[DFT (r2SCAN)] Ca4HgSn2 (R-3m, rhombohedral): L* = 80, redness (a*) = 2, colour coordinate b* = -1, C* = 2
[DFT (r2SCAN)] Hf6As2S (C2/m, monoclinic): spectral reflectance R(λ) at 450 nm = 48 %, spectral reflectance R(λ) at 550 nm = 50 %, spectral reflectance R(λ) at 633 nm = 52 %, spectral reflectance R(λ) at 650 nm = 52 %
[hybrid DFT (HSE06)] BiZnInS4 (Imma, orthorhombic): calculated lowest direct bandgap = 2.25 eV, calculated SOC-corrected band gap = 1.20 eV, calculated SOC-corrected minimum direct gap = 2.23 eV
[DFT (r2SCAN)] PbHf3O8 (P2): hole eff. mass (b direction) = 3.4 mₑ, effective mass of holes at 2° to the bc-plane normal = 3.9 mₑ, valence-band hole effective mass at an angle of 2° to c = 6.3 mₑ
[DFT (r2SCAN)] ScAgSn (F-43m, cubic): Im ε_inter at ħω = 0.5 eV = 0.26, Im ε_inter at ħω = 0.75 eV = 0.13, Im ε_inter at ħω = 1 eV = 13, Im ε_inter at ħω = 1.25 eV = 18, Im ε_inter at ħω = 1.5 eV = 19, Im ε_inter at ħω = 2 eV = 22
[r2SCAN+U] Ra2LuMoO6 (Immm, orthorhombic): hole effective mass along the c axis = 2.7 mₑ, hole eff. mass (b direction) = 4.1 mₑ, hole eff. mass (a direction) = 5.6 mₑ
[DFT (r2SCAN)] Hf5Si3N (P63/mcm): bulk modulus B0 = 173 GPa
[DFT (r2SCAN)] Cu7Ag (C2/m, monoclinic): Cu 3d orbital occupancy per atom = 9.8, EF-referenced center of mass of the occupied Cu 3d partial DOS = -2.91 eV, Ag 4d orbital occupancy per atom = 9.8, EF-referenced center of mass of the occupied Ag 4d partial DOS = -5.40 eV